DFT results

derived from AFQMC on cohesion (with the RPA's size correction) predicts that wurtzite ZnO (space group P63mc) has a correlation component E_coh^corr of the cohesive energy of 1.54 eV/atom.

derived from AFQMC on cohesion (with the RPA's size correction) predicts that sodium aluminate (NaAlO2) (space group Fd-3m, no. 227) has a correlation component E_coh^corr of the cohesive energy of 1.59 eV/atom.

derived from AFQMC on cohesion (with the RPA's size correction) predicts that Ag3Cl2F (space group I4/mmm, no. 139) has a correlation component E_coh^corr of the cohesive energy of 1.15 eV/atom.

derived from AFQMC on cohesion (with the RPA's size correction) gives Li2Mg3Si2 (space group R3m, no. 160) a correlation component E_coh^corr of the cohesive energy of 1.19 eV/atom.

derived from AFQMC on cohesion (with the RPA's size correction) predicts that CuGaTe4Zn2 (space group I-42m, no. 121) has a correlation component E_coh^corr of the cohesive energy of 1.37 eV/atom.

derived from AFQMC on cohesion (with the RPA's size correction) predicts that CaLiSb (space group F-43m, no. 216) has a correlation component E_coh^corr of the cohesive energy of 1.20 eV/atom.

derived from AFQMC on cohesion (with the RPA's size correction) gives BaO3Zn2 (space group Immm, no. 71) a correlation component E_coh^corr of the cohesive energy of 1.76 eV/atom.

derived from AFQMC on cohesion (with the RPA's size correction) gives cubic BaSnO3 (space group Pm-3m) a correlation component E_coh^corr of the cohesive energy of 2.15 eV/atom.